First-principles data

* amorphous SiO2 with 4.1 OH per nm², GeH4 adsorbed, 1.45 nm² cell, gas at 10 Pa: transition-state theory on r2SCAN+rVV10 (remark: not checked against measurements; one patch of a glass that a learned potential made; the reference surface relaxed to a lower form; the slab has a lower form) base-10 logarithm of the equilibrium fractional coverage of the intact adsorbate at 250 °C, without reactions -7.8
* Cl + K system (two neutral atoms in free space), lowest electronic state found, head-on collision, by centre-of-mass energy: scalar-relativistic PBE0 (remark: not checked against measurements) closest-approach distance at 1000 eV 0.4531 Å, closest-approach distance at 3000 eV 0.2925 Å